V_Al on the Al/Ru-terminated (112) surface of Os2Al3-type Ru2Al3, bulk-truncated surface, most stable termination / RPBE + transition-state theory with r2SCAN vibrations (remark: the same calculation in r2SCAN missed its lab check on pure metals' adatoms; this ideal face wouldn't be stable in equilibrium; uses lower magnetic states in which it wasn't relaxed) / log10 of the defect diffusion coefficient in cm²/s at 300 °C perpendicular to [-110] -16.5 / log10 of the surface mass-transport diffusivity δD (cm³/s) at 100 °C across [-110], stoichiometric crystal -46.2 / log10 of the surface mass-transport diffusivity δD (cm³/s) at 300 °C across [-110], stoichiometric crystal -33.0 / log10 of the surface mass-transport diffusivity δD (cm³/s) at 400 °C across [-110], stoichiometric crystal -29.3
2H-MoSe2 (P63/mmc) with P on 6.25% of the Se sites (2.0×10²¹ cm⁻³), bulk layered crystal, periodic array of neutral dopants, at the undoped r2SCAN+rVV10 lattice, no spin-orbit coupling / r2SCAN on r2SCAN+rVV10 geometries (remark: not checked against measurements; its carriers are neither clearly free nor bound) / change in CBM energy due to doping, with the host atom cores as reference 0.069 eV / unfolded spectral weight of the conduction band minimum 94 % / phosphorus character of the conduction band edge 0.6 %